{"compound": "plasma-free (thermal) ALD of Mo on Mo(110) (dosing order: H2Mo(EtCp)2, HCOOH)", "system": "doses: 10 Pa for 2 s then 100 Pa for 10 s, with 5 s purges", "method": "a mean-field microkinetic model on rev-vdW-DF2 (worse than guessing on published processes)", "remark": "this model missed its lab check; the precursor already loosens a ligand as it lands; the model has no sink for the precursor's carbon, so any that stays limits growth; saturation is unsure, as dense layers rebuild the surface; rests on which adsorbates are assumed to crowd each other; the precursor may go on decomposing, so the real window may end far lower; the film may be impure", "lowest temperature of the ALD window (scanned from 50 to 400 °C) [°C]": 400}